Computed values

- low-density amorphous InGaZnO4 (5.24 g/cm³), O atom (bonded to 2 In and 1 Zn; 2.67 Å from the defect) at an O vacancy (charge 0; the missing O was bonded to 3 In and 1 Zn; nearest metals In at 1.5 Å, In at 2.0 Å, Zn at 2.8 Å, In at 2.8 Å and In at 3.3 Å): HSE06 on r2SCAN geometries (remark: such values missed their lab check; a learned potential made the glass) oxygen-17 quadrupolar coupling C_Q 5.47 MHz